Simulation summary

A surface O atom (bonded to H and Hf; accepting an H bond from N, donating an H bond to O; level with the adsorbate-free surface's top heavy atom) beside reacted Zr(NMe2)4 (turned into C8H26N4Zr (with H2 from the slab, on O)) on hydroxyl-terminated monoclinic HfO₂ (-111) (terminal OH: 2.3 nm⁻², bridging OH: 2.3 nm⁻², H₂O: 2.3 nm⁻²) (coverage 0.76 per nm²) was studied in r²SCAN+rVV10 (remark: other products may be lower), where its bond length O-H equals 0.97 Å, its bond length O-Hf equals 2.05 Å, its hydrogen-bond length from H to its acceptor (donated to O) equals 2.15 Å and its hydrogen-bond length from H to its acceptor (accepted from N) equals 1.69 Å.

Within r²SCAN+rVV10, a surface O atom (bonded to H and 2 Zn, and to Pt of the adsorbate; donating an H bond to O; 0.1 Å below the adsorbate-free surface's top heavy atom) beside intact adsorbed Pt(MeCp)Me3 on amorphous InGaZnO4 with 6.9 OH per nm² (coverage 0.86 per nm²) (remark: one small patch, and a learned potential made the glass; the surface is metastable, as it has a lower form; partly dissociated, with a bond stretched by over 18%; a bond of the surface opens) is found to have a bond length O-H of 0.99 Å, a shortest bond length O-Zn of 1.97 Å, a longest bond length O-Zn of 2.02 Å, a bond length O-Pt (to the adsorbate) of 2.24 Å and a hydrogen-bond length from H to its acceptor (donated to O) of 1.85 Å.

A surface O atom (bonded to H and Ti, and to Al of the adsorbate; donating an H bond to O; level with the adsorbate-free surface's top heavy atom) beside the adsorbed product of the step O-H* + AlCl3 → O-AlCl2* + HCl on (001)-oriented anatase TiO₂ after surface hydroxylation (4.7 × 10¹⁴ terminal OH groups/cm²) (coverage 0.78 per nm²) was studied in r²SCAN+rVV10 (remark: the real surface's full reconstruction is left out; the product may have lower forms), where its bond length O-H equals 0.99 Å, its bond length O-Ti equals 1.97 Å, its bond length O-Al (to the adsorbate) equals 1.81 Å and its hydrogen-bond length from H to its acceptor (donated to O) equals 1.87 Å.

Within r²SCAN+rVV10, a surface O atom (bonded to H and Zn, and to Al of the adsorbate; donating an H bond to O; level with the adsorbate-free surface's top heavy atom) beside the adsorbed product of the step O-H* + AlMe2(OiPr) → O-AlMe(OiPr)* + CH4 on ZnO(10-10) (wurtzite), hydroxylated, with 3.0 terminal OH/nm², 3.0 bridging OH/nm² and 3.0 H₂O/nm² (coverage 0.75 per nm²) (remark: the product may have lower forms) is found to have a bond length O-H of 1.00 Å, a bond length O-Zn of 1.97 Å, a bond length O-Al (to the adsorbate) of 1.79 Å and a hydrogen-bond length from H to its acceptor (donated to O) of 1.73 Å.